Computed values

At the DFT-r2SCAN level, GaSbO4 [F-43m] shows a V/N of 24.8 A^3/atom. At the DFT-PBEsol level, Ir3Cr [Pm-3m] (+2% uniaxial strain along [111]) shows a lowest optical-branch frequency at the BZ center (negative for an imaginary mode) of 116.6 cm-1. According to DFT-PBEsol, PtCo3Mg4Sb4 [P-43m] has a near-Fermi-level density of states (DOS, window half-width ≈ 0.4 eV) of 0.751 states/eV per atom, a Hill-averaged shear modulus GH of 45.76 GPa, a modulus of elasticity (Hill average) of 119.1 GPa, a largest normal-mode wavenumber at the simulation cell's Brillouin-zone center of 296.4 cm-1, an excess enthalpy over a mechanical mixture of F-43m MgCoSb and F-43m MgPtSb of -0.227 meV per atom and an isotropic Poisson ratio (VRH) of 0.301. At the SevenNet-0 (machine-learned potential) level, Lu3GaSiGe3O14 [C2/m] shows a heat of formation of -2.55 eV atom⁻¹. According to rSCAN, CuV2Ti [F-43m] has a near-Fermi-level density of states (DOS, window half-width ≈ 0.2 eV) of 1.081 states/eV per atom and an average electron speed at the Fermi level of 2.368 10⁵ m/s. According to DFT-PBEsol, In2TeS [Pmn21] has a me* of 0.18 m0. According to MS2, Al2Ga3BAs6 [P3m1] has a me* of 0.12 m0. At the HISS+SOC level, Al3Ti [Pm-3m] (on the lattice of TiRu3) shows a near-Fermi-level density of states (DOS, window half-width ≈ 0.2 eV) of 0.406 states/eV per atom and an average electron speed at the Fermi level of 6.368 10⁵ m/s.